Computed values

LC-ωPBE-D3(BJ)/SMD//B3LYP-D4 gives the Si–N bond-breaking reaction of Si(OH)3-NH2 (a cluster representing silicon nitride) with F⁻ and NH4⁺ in water (3 more waters included explicitly, 1 mol dm⁻³ etchant with its components already associated, proceeds associatively) (remark: this method missed its lab check) a Gibbs energy of the reactant complex relative to the separated reactants (25 °C) of 23.9 kJ/mol, a Gibbs energy of the first transition state relative to the separated reactants (Si-F forms and H transfer, 25 °C) of 44.9 kJ/mol, a Gibbs energy of the intermediate relative to the separated reactants (adduct, 25 °C) of -13.2 kJ/mol, a Gibbs energy of the second transition state relative to the separated reactants (Si-N breaks, 25 °C) of 7.9 kJ/mol and a Gibbs energy of the product complex relative to the separated reactants (25 °C) of -13.8 kJ/mol.
r²SCAN+rVV10 predicts that zinc blende AlN with Zn on 25% of the cation sites and Hf on 25% of the cation sites (stress-free, one quasi-random Al24Zn12Hf12N48 cell) has an effective coordination number of Al of 3.9, a mean bond length of Al of 1.902 Å, an effective coordination number of Hf of 4.0, a mean bond length of Hf of 2.040 Å, an effective coordination number of Zn of 3.9 and a mean bond length of Zn of 2.043 Å.
RPBE on rescaled rev-vdW-DF2 geometries gives Pt-substituted NiSi2(111) (Si-terminated, one Si → Pt, site depth 4.6 Å) (remark: the same calculation in rev-vdW-DF2 missed its lab check on pure metals) a substitution energy (Pt taken from solid Pt, Si returned to solid Si) of -0.65 eV.
r²SCAN ΔSCF on r²SCAN+rVV10 geometries predicts that a C atom (in C4H10Ga; bonded to 2 H, C and Ga; one of 2 alike) of the adsorbed product of the step N-H* + GaEt3 → N-GaEt2* + C2H6 on β-Si3N4(0001) surface with 6.0 NH2 and 6.0 NH groups per nm² (adsorption density 0.67 nm⁻²) (remark: not checked against measurements; the product may have lower forms) has a core-level C 1s binding-energy shift (relative to C bonded to 2 H, C and Ga in gaseous GaEt3) of -2.23 eV, an initial-state part of the C 1s shift (relative to C bonded to 2 H, C and Ga in gaseous GaEt3) of -1.06 eV and a final-state (screening) part of the C 1s shift (relative to C bonded to 2 H, C and Ga in gaseous GaEt3) of -1.17 eV.